Simulation summary

Calculations on ZrCp(NMe2)3 adsorbed on α-cristobalite SiO2(101) with 2.4 OSiMe3 and 2.4 OH per nm² (adsorbed as the whole molecule, 0.61 per square nanometre) with rev-vdW-DF2//r2SCAN+rVV10 (remark: not checked against measurements; distant slab atoms move, so it may depend on the cell's size; one of several forms of this termination) yield an adsorption energy E_ads (negative = exothermic) of -0.66 eV.

With RPBE, we obtain for one Ni atom adsorbed on O-covered TiN(111) (1 ML O at the positions of the next N plane) (prior to any reaction with the substrate) (remark: the same calculation in r2SCAN+rVV10 missed its lab check; an idealized termination) an energy gain on adsorption of an isolated atom, E(slab) + E(free atom) − E(adatom/slab) of 1.91 eV.